Crystal & Space group & Functional & Result \\
\hline
RbB$_{2}$F$_{7}$ & P1 & r2SCAN+rVV10 & average volume per atom 14.4 A^3/atom \\
Th3Pt4Sb4 & I-42m & r2SCAN+rVV10 & calculated band gap 0.52 eV \\